Calculated properties

amorphous In-Ga-Zn oxide (In:Ga:Zn = 3:2:1), 24 Ga atoms, defect-free, quenched sample 7 by r2SCAN (remark: not checked against measurements; a learned potential made the glass) => mean initial-state ΔE_B(Ga 1s) for the 14 sites with Ga–O coordination number 4 (zero at the mean of all Ga sites) 0.05 eV, mean initial-state ΔE_B(Ga 1s) for the 10 sites with Ga–O coordination number 5 (zero at the mean of all Ga sites) -0.08 eV